First-principles data

Compound & Space group & Case & Theory & Remark & Result \\
\hline
orthorhombic Hg3SeTe2(010) surface & Imm2 & 20.3-Å-thick slab & DFT (r2SCAN) & - & mean distance to the nearest neighbour 2.725 Å; distance between the film's outermost nuclei 18.66 Å; shortest distance between two atoms 2.615 Å \\
monoclinic Sr8TeSe3H8 & C2/m & - & hybrid DFT (HSE06) & - & theoretical band gap 2.80 eV \\
rhombohedral IrF3(10-10) surface & R-3c & 5.7-Å-thick slab & DFT (r2SCAN) & - & electron affinity 5.81 eV \\
rhombohedral SrBi2HfS6 & R3 & - & DFT (r2SCAN) & doubtful & mean electron mass 0.82 electron masses \\
rhombohedral CaYSeS & R3m & - & MACE-MPA-0 (machine-learned potential) & - & lowest optical phonon at the zone centre (negative if imaginary) 130.4 cm⁻¹ \\
Pt5Ge2 & C2/c & - & HISS & - & density of states within about 0.4 eV of the Fermi level 0.353 states/eV per atom \\
La2Pd6B & P-3m1 & - & HSE12s & - & density of states within about 0.2 eV of the Fermi level 0.213 states/eV per atom \\
beta-ZnC2O4 & - & Ga-for-Zn substitution (Ga_Zn), 1 of 6 replaced & DSH & - & theoretical widest gap near the Fermi level 4.989 eV; theoretical gap between filled and empty levels 0.000 eV; net spin moment of the cell 1 μB; largest spin moment on one atom 0.096 μB \\
Cs2Lu2Bi2S & I4/mmm & neutral Bi vacancy, 35-atom cell, from the pure elements & MACE-MPA-0 (machine-learned potential) & - & defect formation energy 2.29 eV \\
triclinic La6PtSe3S2 & P-1 & neutral vacant Se site (Va_Se) (site 2 of 2), 36-atom host supercell & r²SCAN+D3(BJ)-ATM & - & density of states within about 0.4 eV of the Fermi level 0.642 states/eV per atom \\
La2Sc2Bi2P & I4/mmm & - & DFT (r2SCAN) & - & lattice constant a 4.894 Å; lattice constant c 16.86 Å \\
monoclinic Fe2Pt5Pd5 & C2/m & Zn-for-Pd substitution (Zn_Pd) (next to 2 Fe, 4 Pd and 6 Pt), 1 of 15 replaced & DFT (r2SCAN) & - & density of states within about 0.4 eV of the Fermi level 0.741 states/eV per atom; spin polarisation near the Fermi level -18.07 %; net spin moment of the cell 29.82 μB; largest spin moment on one atom 3.564 μB \\
trigonal SrCaAg2As2(11-20) surface & P-3m1 & 8.9-Å-thick slab & HISS & - & ionization potential 3.95 eV \\
Pt2OCl2 & I41/amd & - & DFT (r2SCAN) & - & mean electron mass 1.77 electron masses \\
monoclinic CdZn2S3 & Cm & In-for-Cd substitution (In_Cd) (site 2 of 2), 1 of 6 replaced & TASK & - & largest spin moment on one atom 0.232 μB \\
triclinic BaRh2F12 & P-1 & - & r²SCAN+rVV10 & - & largest spin moment on one atom 1.056 μB \\
orthorhombic Ni6GaAl5(010) surface & Cmmm & 18.3-Å-thick slab & HISS & doubtful: it includes the strain energy of another functional's geometry & surface energy 1.87 J/m² \\
orthorhombic Ti4AgIn3 & Fmmm & - & TM & - & density of states within about 0.4 eV of the Fermi level 1.034 states/eV per atom \\
trigonal SbTe & P-3m1 & Pd-for-Sb substitution (Pd_Sb) (site 2 of 3), 1 of 24 replaced & rVV10 & - & largest spin moment on one atom 0.314 μB \\
tetragonal Mn2Au3Al & P4mm & Cd-for-Au substitution (Cd_Au) (next to 4 Al, 1 Au and 5 Mn), 1 of 12 replaced & r²SCAN+rVV10 & doubtful: it includes the strain energy of another functional's geometry & substitution energy 1.18 eV \\
monoclinic La5YAs6 & C2/m & neutral Y interstitial (Y_i), 36-atom host supercell & MS1 & - & density of states within about 0.4 eV of the Fermi level 0.234 states/eV per atom \\
monoclinic PdV2S2Se4 & C2/m & 2D slab, 1-layer & r²SCAN+SOC & - & work function 5.46 eV \\
CsRbAgAuSSe & P1 & - & r²SCAN0 & doubtful: the cells may differ in a second way, such as a distortion that only some of them made, so their differences needn't come from the stated change & theoretical band gap 3.50 eV \\
HNiOCl & P63mc & (11-20) surface, 8.3 Å film & DFT-PBEsol & - & electron affinity 5.67 eV \\
L12 Ni3Fe & Pm-3m & Ru substituting for Ni, 1 in 24 & DFT-PBEsol & - & density of states within about 0.4 eV of the Fermi level 0.929 states/eV per atom; spin polarisation near the Fermi level -46.19 %; largest spin moment on one atom 2.861 μB \\
tetragonal Fe5Co3Pt2 & P4/mmm & - & DFT (r2SCAN) & - & elastic constant C13 169.9 GPa; elastic constant C33 292.8 GPa; elastic constant C44 126.7 GPa; largest spin moment on one atom 3.363 μB; Poisson's ratio (Hill average) 0.291; longitudinal speed of sound in a polycrystal 5.495 km/s \\
orthorhombic Nb2Pt3 & Fmmm & - & DFT-PBEsol & - & density of states within about 0.4 eV of the Fermi level 0.605 states/eV per atom \\
Na3Mg2BiO6 & C2/m & neutral Mg vacancy, 36-atom cell, from the pure elements & DFT (r2SCAN) & - & defect formation energy 9.32 eV \\
trigonal Mg3Cd3Se2Te4 & P3m1 & Zn-for-Mg substitution (Zn_Mg) (site 2 of 3), 1 of 9 replaced & hybrid DFT (HSE06) & doubtful: it includes the strain energy of another functional's geometry & substitution energy 0.93 eV \\
tetragonal Sc5Ag4Zn(101) surface & P4/mmm & 9.9-Å-thick slab & r²SCAN+D3(BJ)-ATM & - & surface energy 1.70 J/m² \\
cubic Fe3Ga & Pm-3n & - & DFT (r2SCAN) & - & lattice constant a 4.620 Å \\
orthorhombic Pt5Sn & Cmmm & - & hybrid DFT (HSE06) & - & theoretical band gap 0.00 eV \\